Computed values

(2×1) Si(100) dimer surface with OH–dimer–H units, OH consistently on the same side of the row, recoil ejection of Si from the surface, outward kick perpendicular to the surface on the Si atom (4 Si-Si surface bonds, 3.26 Å below the top atom), 1.18 nm² supercell at 0 K, one trajectory after 14.11 eV recoil | r²SCAN molecular dynamics | restoring force on Si at 5.57 fs: 5.38 eV/Å | restoring force on Si at 11.74 fs: 5.39 eV/Å | restoring force on Si at 17.58 fs: 4.00 eV/Å | restoring force on Si at 25.47 fs: 3.36 eV/Å | restoring force on Si at 34.33 fs: 1.35 eV/Å | restoring force on Si at 44.18 fs: 1.10 eV/Å